Computed values

crystal, space group, system, experimental value, functional, remark, result
CaFe2PAs, I4mm, -, -, GGA-PBE, -, average DOS within approximately ±0.2 eV of the Fermi level 0.461 states/eV per atom
Cd3MgO8Zn4, "P3m1, #156", "neutral vacant zinc site (site 1 of 2), pure-element reservoirs, 32-atom supercell", -, PET-OMat-S+D3(BJ) (machine-learned potential), -, formation enthalpy 5.5 eV
AlInS3, "Cm, #8", "two-dimensional structure, 1L", -, revPBE+D3, doubtful, E_vac − E_CBM 5.1 eV
Al3Pt2, "P-3m1, #164", "neutral antisite platinum on the aluminum sublattice (11-fold site), -0.8% biaxial strain in the (0001) plane, 45-atom supercell", -, GGA-PBEsol, -, average DOS within approximately ±0.4 eV of the Fermi level 0.223 states/eV per atom
AgGaSeTe, P3m1, "(11-20) surface, 5.8 Å film", -, DFT-LDA, doubtful: it includes the strain energy of another functional's geometry, surface energy γ 0.1 J/m²
C4NbTa2Ti, "P2/m, #10", -, -, GGA-PBEsol, doubtful: it includes the strain energy of another functional's geometry, heat of formation -0.8 eV/atom
(100)-oriented epsilon-Cu3Sb surface, -, 8.6 Å thick, -, PW91, doubtful: it includes the strain energy of another functional's geometry, surface energy γ 0.9 J/m²
GaN6Sc4Y, "P2/m, #10", "oxygen replacing nitrogen (site 2 of 4), sublattice concentration 1/12", -, revPBE, -, calculated widest gap in the density of states around E_F 0.479 eV; calculated energy of the lowest unoccupied state relative to the highest occupied state 0.000 eV
N3NbZr2, "P-3m1, #164", -, -, GGA-PBEsol, -, a 3.176 Å; unit-cell edge length c 7.782 Å
ScBiO2S, P-6m2, "neutral O vacancy (4-fold site), 30-atom cell", -, HSE, -, calculated widest gap in the density of states around E_F 1.292 eV; calculated energy of the lowest unoccupied state relative to the highest occupied state 1.292 eV
AuTi, -, "(110)-oriented slab, ca. 7 Å thick, outermost gold exchanged for platinum", -, DFT-LDA, doubtful, electron work function 3.9 eV
In3Ga2Al3PN7, Cm, -, -, PET-OMat-S (machine-learned potential), -, heat of formation -0.5 eV/atom
(001)-oriented orthorhombic CaCl2 surface, "Pnnm, #58", 6.2 Å thick, -, r²SCAN, -, surface energy γ 0.5 J/m²
O3W, "P4/nmm, #129", biaxially strained by -0.8% in the (001) plane, unstrained O3W (P21/c): band gap 2.7 eV (indirect), GGA-PBE, -, calculated widest gap in the density of states around E_F 0.643 eV; calculated energy of the lowest unoccupied state relative to the highest occupied state 0.643 eV
ScAlN2, P3m1, "(11-20) surface, 6.7 Å film", -, GGA-PBEsol, -, surface energy γ 1.6 J/m²
wurtzite ZnO, P63mc, "N substituting for O, 1 in 18", -, GGA-PBE, -, "a 3.273 Å; unit-cell edge length c 5.309 Å; doped-site bond distance d_avg, averaged over the 4 nearest neighbours 1.955 Å; ΔV_atom/V_atom -0.095 %"